DFT results

hexagonal LiScSeS (P-6m2), superlattice with 3/3 periodicity; PBEsol; ΔE_f -1.53 eV atom⁻¹
rhombohedral InScGaAlO₆ (R3), superlattice with 1/1 periodicity; PBEsol; ΔE_f -2.51 eV atom⁻¹
tetragonal Ti₂TaNbRu₄ (P4/mmm), superlattice with 1/1 periodicity; LDA (remark: doubtful: it includes the strain energy of another functional's geometry); ΔE_f -0.49 eV atom⁻¹
trigonal GdYO₃ (P3m1); PBEsol; ΔE_f -3.60 eV atom⁻¹
orthorhombic In₃PAs₂ (Imm2); PBEsol; ΔE_f -0.20 eV atom⁻¹
orthorhombic HfGeSi (F222); PET-OMat-S (machine-learned potential); ΔE_f -0.44 eV atom⁻¹
tetragonal NaAgCl₂ (P4/nmm), superlattice with 2/2 periodicity; PBE (remark: doubtful: it includes the strain energy of another functional's geometry); ΔE_f -1.33 eV atom⁻¹
tetragonal RbKNb₂O₆ (P4mm), superlattice with 1/1 periodicity; SCAN (remark: doubtful: it includes the strain energy of another functional's geometry); ΔE_f -2.79 eV atom⁻¹
trigonal Cd₃HgSe₂Te₂ (P3m1); PBE (remark: doubtful: it includes the strain energy of another functional's geometry); ΔE_f -0.43 eV atom⁻¹
tetragonal CoNiAg₂Cu₄ (P4/mmm), superlattice with 1/1 periodicity; r²SCAN (remark: not the ground state; doubtful: it includes the strain energy of another functional's geometry); ΔE_f 0.20 eV atom⁻¹
orthorhombic CrFeTe₂ (Pmma), superlattice with 1/1 periodicity; PBE (remark: not the ground state; doubtful: it includes the strain energy of another functional's geometry); ΔE_f 0.09 eV atom⁻¹
monoclinic CoPdNi₂ (P2/m); PBEsol; ΔE_f 0.08 eV atom⁻¹